Within r2SCAN meta-GGA, IrAgB in Fdd2 is found to have an Ir–B nearest-neighbor distance of 2.13 Å and an Ag–B nearest-neighbor distance of 2.40 Å. rhombohedral Ag6IrBr12 in R-3 was studied in r2SCAN+rVV10, where its Ir–Br nearest-neighbor distance equals 2.47 Å and its Ag–Br nearest-neighbor distance equals 2.60 Å. Pd8Si2Te in C2/m was studied in r2SCAN meta-GGA, where its Pd–Si nearest-neighbor distance equals 2.38 Å and its Pd–Te nearest-neighbor distance equals 2.70 Å. monoclinic Na3CePa2Se6 in C2/m was studied in r2SCAN+rVV10, where its Pa–Se nearest-neighbor distance equals 2.92 Å, its Na–Se nearest-neighbor distance equals 2.95 Å and its Ce–Se nearest-neighbor distance equals 2.99 Å. Within r2SCAN meta-GGA, tetragonal FeNiPd6 in P4/mmm is found to have a Fe–Pd nearest-neighbor distance of 2.71 Å, a nearest-neighbour spacing d(Pd–Pd) of 2.71 Å and a Ni–Pd nearest-neighbor distance of 2.73 Å. Within r2SCAN meta-GGA, tetragonal TiV2Ga2 in P4/mbm is found to have a nearest-neighbour spacing d(Ga–Ga) of 2.46 Å, a V–Ga nearest-neighbor distance of 2.51 Å and a Ti–Ga nearest-neighbor distance of 2.67 Å. Within r2SCAN+rVV10, rhombohedral K3CeBi3S8 in R-3m is found to have a Ce–S nearest-neighbor distance of 2.74 Å, a Bi–S nearest-neighbor distance of 2.83 Å and a K–S nearest-neighbor distance of 3.17 Å. Within r2SCAN meta-GGA, trigonal Ti10Sn7 in P-31m is found to have a Ti–Sn nearest-neighbor distance of 2.68 Å and a nearest-neighbour spacing d(Ti–Ti) of 2.79 Å. Sc3IrGe3 in Cmcm was studied in r2SCAN meta-GGA, where its Ir–Ge nearest-neighbor distance equals 2.49 Å, its nearest-neighbour spacing d(Ge–Ge) equals 2.51 Å and its Sc–Ge nearest-neighbor distance equals 2.70 Å. tetragonal Mn3Pd4Ga in I4/mmm was studied in r2SCAN meta-GGA, where its Mn–Pd nearest-neighbor distance equals 2.68 Å and its Pd–Ga nearest-neighbor distance equals 2.68 Å. Within r2SCAN meta-GGA, tetragonal ScPd5S in P4/mmm is found to have a Pd–S nearest-neighbor distance of 2.48 Å, a nearest-neighbour spacing d(Pd–Pd) of 2.81 Å and a Sc–Pd nearest-neighbor distance of 2.81 Å. orthorhombic CuCrHfS4 in Imma was studied in r2SCAN meta-GGA, where its Cu–S nearest-neighbor distance equals 2.28 Å, its Cr–S nearest-neighbor distance equals 2.44 Å and its Hf–S nearest-neighbor distance equals 2.53 Å. monoclinic Sr2MgBr6 in P2_1/c was studied in r2SCAN+rVV10, where its Mg–Br nearest-neighbor distance equals 2.62 Å and its Sr–Br nearest-neighbor distance equals 3.05 Å. Within r2SCAN meta-GGA, rhombohedral BaZn6Ga12 in R-3m is found to have a nearest-neighbour spacing d(Ga–Ga) of 2.51 Å, a Zn–Ga nearest-neighbor distance of 2.52 Å and a Ba–Ga nearest-neighbor distance of 3.42 Å. Within r2SCAN+rVV10, tetragonal K4InI5 in I4/mmm is found to have an In–I nearest-neighbor distance of 3.48 Å and a K–I nearest-neighbor distance of 3.48 Å. trigonal BaAl2Si2O8 in P-3m1 was studied in r2SCAN meta-GGA, where its Si–O nearest-neighbor distance equals 1.59 Å, its Al–O nearest-neighbor distance equals 1.71 Å and its Ba–O nearest-neighbor distance equals 3.10 Å. Within r2SCAN+rVV10, C10H4Ba2O9 in C2/c is found to have a H–O nearest-neighbor distance of 0.98 Å, a H–C nearest-neighbor distance of 1.08 Å, a C–O nearest-neighbor distance of 1.25 Å, a nearest-neighbour spacing d(C–C) of 1.39 Å and a Ba–O nearest-neighbor distance of 2.64 Å. Within r2SCAN+U, monoclinic Ag3Ni2RhO6 in C2/m is found to have a Rh–O nearest-neighbor distance of 1.99 Å, a Ni–O nearest-neighbor distance of 2.02 Å and an Ag–O nearest-neighbor distance of 2.07 Å. Within r2SCAN meta-GGA, tetragonal Cu3Sn in I4/mmm is found to have a nearest-neighbour spacing d(Cu–Cu) of 2.70 Å and a Cu–Sn nearest-neighbor distance of 2.70 Å. Within r2SCAN meta-GGA, monoclinic MgP3O9 in Cc is found to have a P–O nearest-neighbor distance of 1.47 Å and a Mg–O nearest-neighbor distance of 2.01 Å. Within r2SCAN meta-GGA, YCo2GeSi in I4mm is found to have a Co–Si nearest-neighbor distance of 2.24 Å, a Co–Ge nearest-neighbor distance of 2.33 Å and an Y–Ge nearest-neighbor distance of 3.02 Å. triclinic AmS2O9 in P-1 was studied in r2SCAN meta-GGA, where its S–O nearest-neighbor distance equals 1.42 Å and its Am–O nearest-neighbor distance equals 1.71 Å. CsCm2F8 in C2/m was studied in r2SCAN meta-GGA, where its dNN(Cm–F) equals 2.28 Å and its Cs–F nearest-neighbor distance equals 2.99 Å. hexagonal Zr6PtP2 in P-62m was studied in r2SCAN meta-GGA, where its Zr–Pt nearest-neighbor distance equals 2.67 Å and its Zr–P nearest-neighbor distance equals 2.77 Å.